Q: What does r²SCAN give for an In atom (bonded to 6 O; 2.97 Å from the defect) at interstitial H (charge -1; as H on metal; nearest metals In at 1.8 Å, In at 1.9 Å, In at 2.7 Å, In at 3.0 Å and Zn at 3.2 Å) in amorphous 3:2:1 indium-gallium-zinc oxide (remark: such values missed their lab check, which had only other elements; a learned potential made the glass; usually not the lowest form at this charge)?
A: The quadrupole coupling C_Q of ¹¹⁵In is 197 MHz and the field-gradient asymmetry η is 0.27.

Q: What does HSE06 on r²SCAN geometries give for an In atom (bonded to 4 O at 2.03 to 2.10 Å) in amorphous In-Zn-O with In:Zn = 1:5 (pristine, quenched model 6) (remark: such values missed their lab check, which had only other elements; a learned potential made the glass)?
A: The quadrupole coupling C_Q of ¹¹⁵In is 265 MHz.